chalcopyrite MgSiAs2 in I-42d, +2.25% shear strain between [100] and [001]
functional: hybrid DFT (HSE06)
mean NN distance: 2.416 angstrom
shortest bond length from Si to its first coordination sphere: 2.348 angstrom
largest Si–ligand distance in the first coordination shell: 2.364 angstrom

Zn6STe5 in P3m1, +1.5% biaxial strain in the (10-10) plane
functional: Stillinger-Weber (force field)
strain-induced change in total energy: 3.613 meV/atom
avg. in-plane stress (+ = tension): 1.425 GPa

TiRhCo2 in P4/mmm
functional: SevenNet-l3i5 (machine-learned potential)
remark: without LO-TO splitting
highest optical phonon frequency at Γ: 239 cm⁻¹

cobaltous sulfide in P6_3/mmc
functional: DFT (LDA)
N(E) within ~0.4 eV of E_F: 0.957 states/eV per atom

Zr3Fe2Cu in P4/mmm
functional: DFT (LDA)
volume per atom: 15.3 A^3/atom

Hg2Sn2AsSb3 in Cm
functional: SevenNet-l3i5 (machine-learned potential)
formation energy from the elements: 0.02 eV per atom

PdNi5 in P-62m
functional: DFT (r2SCAN)
net spin moment: 0.66 μ_B/atom

NbFeNi in Pma2
functional: MACE-MPA-0 (machine-learned potential)
formation energy from the elements: -0.17 eV per atom

lead molybdenum oxide in I4_1/a, at 16 GPa
functional: TASK
m_e*: 0.97 m₀

Sn2C11Si in R3m
functional: DFT (PBEsol)
remark: doubtful
N(E) within ~0.4 eV of E_F: 0.074 states/eV per atom

HfV5 in Cmmm
functional: hybrid DFT (HSE06)
lowest q = 0 optical phonon frequency ν_opt (minus sign if imaginary): 53.26 cm⁻¹

MgAl2O4 in Cmcm
functional: PBEsol+D3
remark: doubtful
m_h* (harmonic average over directions): 1.144 m₀

OsO4 in I-42m, at 4 GPa
functional: r2SCAN+D3(BJ)
m_h* (harmonic average over directions): 3.180 m₀

ScGaNb2O8 in P-1, +4.5% biaxial strain in the (010) plane
functional: DFT (r2SCAN)
m_e*: 2.57 m₀

LaCrN2 in P3_121
functional: MACE-MPA-0 (machine-learned potential)
formation energy from the elements: -1.07 eV per atom

MoIr in Pnma, -2% uniaxial strain along [001]
functional: DFT (r2SCAN)
length of lattice vector a: 9.674 angstrom
b: 4.451 angstrom
lattice parameter c: 5.457 angstrom
density ρ: 16.29 g/cc
mean NN distance: 2.712 angstrom
shortest bond length from Ir to its first coordination sphere: 2.701 angstrom

MnFe3Ni8 in Fmmm
functional: hybrid DFT (HSE06)
net spin moment: 1.60 μ_B/atom

Pd2Co3In2 in C2/m
functional: PBEsol+SOC
theoretical bandgap: 0.00 eV

Ag2CuSiSTe3 in Cm
functional: DFT (PBEsol)
N(E) within ~0.2 eV of E_F: 0.379 states/eV per atom

InNi4Ga3 in R-3m, +1.5% uniaxial strain along [11-20]
functional: PET-OMat-S (machine-learned potential)
volume per atom: 13.3 A^3/atom

In2VF6 in C2/m, spins alternating (010) planes
functional: BEEF-vdW
net spin moment: 0.00 μ_B/atom

Zr2TiCo2Si3 in Cmc2_1, +1% biaxial strain in the (001) plane
functional: PET-MAD-S 1.6 (machine-learned potential)
strain-induced change in total energy: 2.746 meV/atom
avg. in-plane stress (+ = tension): 2.920 GPa

Ba3ScPt4 in P4/mmm
functional: DFT (r2SCAN)
volume per atom: 25.0 A^3/atom

CaPbTe2 in P4/mmm, on the lattice of CaSnTe2
functional: hybrid DFT (HSE06)
mean NN distance: 3.182 angstrom
⟨d⟩ from the Pb site to its 6 NNs: 3.190 angstrom

BiMn2F9 in P-3m1
functional: DFT (r2SCAN)
formation energy from the elements: -2.72 eV per atom

LaCdPS in R-3m, +3.6% shear strain between [0001] and [1-100]
functional: DFT (PBEsol)
m_e*: 0.19 m₀

SeTe in C2/m, +1% biaxial strain in the (001) plane
functional: r2SCAN+rVV10
N(E) within ~0.2 eV of E_F: 0.287 states/eV per atom
mean carrier speed at the Fermi energy: 7.947 10⁵ m/s

CsRbNa2SeS in Amm2
functional: PET-MAD-S 1.6 (machine-learned potential)
volume per atom: 30.5 A^3/atom

RbAgC2 in P4_2/mmc, on the lattice of CsAgC2
functional: DFT (PBEsol)
elastic tensor component C33: 9.96 GPa
elastic tensor component C44: 2.21 GPa
Poisson's ratio ν_H in the Hill approximation: 0.278

Co3As in Pm-3n
functional: DFT (LDA)
net spin moment: 1.02 μ_B/atom

HgPbSe2 in P-4m2
functional: DFT (LDA)
theoretical direct gap E_g,dir: 0.686 eV

AgLiWO4 in I-4, on the lattice of NaLiWO4
functional: DFT (PBEsol)
elastic tensor component C33: 46.65 GPa
elastic tensor component C44: 13.00 GPa
Poisson's ratio ν_H in the Hill approximation: 0.361
polycrystalline P-wave velocity: 3.036 km s⁻¹
v_t (polycrystal): 1.416 km s⁻¹
θ_D^el: 187.3 K